Calculated properties

1. RhLiS2 (No. 164), temperature: 300, bands: hse06, carriers: holes, doping: 19: phonons at Γ and the response to a field (r2SCAN) εs (AMSET input) 16.6, effective polar-optical-phonon (POP) energy 42 meV
2. BiLiS2 (No. 166), temperature: 300, bands: hse06, carriers: holes, doping: 19: phonons at Γ and the response to a field (r2SCAN) εs (AMSET input) 180.8, effective polar-optical-phonon (POP) energy 37 meV
3. Zn2Li2Se3 (No. 166), temperature: 300, bands: hse06, carriers: holes, doping: 19: phonons at Γ and the response to a field (r2SCAN+rVV10) εs (AMSET input) 9.7, effective polar-optical-phonon (POP) energy 25 meV
4. Ba2AsI (No. 166): phonons at Γ and the response to a field (r2SCAN+rVV10) εs (AMSET input) 11.7, effective polar-optical-phonon (POP) energy 18 meV
5. α-BeO, temperature: 300, bands: hse06, carriers: holes, doping: 19: phonons at Γ and the response to a field (r2SCAN) εs (AMSET input) 6.9, effective polar-optical-phonon (POP) energy 137 meV
6. LaHI2 (No. 194), temperature: 300, carriers: holes, doping: 19: phonons at Γ and the response to a field (r2SCAN+D4) εs (AMSET input) 7.4, effective polar-optical-phonon (POP) energy 29 meV
7. Cu3Na2KAs2 (No. 166), temperature: 600, bands: hse06, carriers: electrons, doping: 20: phonons at Γ and the response to a field (r2SCAN) εs (AMSET input) 15.2, effective polar-optical-phonon (POP) energy 20 meV
8. ordered Sn0.5Ge0.5Te (No. 160), temperature: 600, bands: hse06, carriers: holes, doping: 19: phonons at Γ and the response to a field (r2SCAN+rVV10) εs (AMSET input) 160.6, effective polar-optical-phonon (POP) energy 17 meV
9. CoLiS2 (No. 164), temperature: 300, bands: hse06, carriers: holes, doping: 19: phonons at Γ and the response to a field (r2SCAN) εs (AMSET input) 15.5, effective polar-optical-phonon (POP) energy 45 meV
10. InP, temperature: 300, bands: hse06, carriers: electrons, doping: 19: phonons at Γ and the response to a field (r2SCAN) εs (AMSET input) 12.7, effective polar-optical-phonon (POP) energy 42 meV
11. Be2GeO4 (No. 122), temperature: 900, bands: hse06, carriers: electrons, doping: 19: phonons at Γ and the response to a field (r2SCAN) εs (AMSET input) 8.0, effective polar-optical-phonon (POP) energy 92 meV
12. Be2CuBS4 (No. 121), temperature: 300, bands: hse06, carriers: holes, doping: 19: phonons at Γ and the response to a field (r2SCAN) εs (AMSET input) 7.9, effective polar-optical-phonon (POP) energy 75 meV
13. ordered Mg0.5Zn0.5O (No. 26), temperature: 300, bands: hse06, carriers: holes, doping: 19: phonons at Γ and the response to a field (r2SCAN) εs (AMSET input) 7.0, effective polar-optical-phonon (POP) energy 75 meV
14. Al2AgAsSe2 (No. 119), temperature: 300, carriers: holes, doping: 19: phonons at Γ and the response to a field (r2SCAN+rVV10) εs (AMSET input) 8.8, effective polar-optical-phonon (POP) energy 35 meV
15. MgHgO2 (R-3m), temperature: 300, bands: hse06, carriers: holes, doping: 19: phonons at Γ and the response to a field (r2SCAN) εs (AMSET input) 8.2, effective polar-optical-phonon (POP) energy 64 meV
16. AlInLa2H12 (No. 148), temperature: 300, bands: hse06, carriers: holes, doping: 19: phonons at Γ and the response to a field (r2SCAN) εs (AMSET input) 20.7, effective polar-optical-phonon (POP) energy 86 meV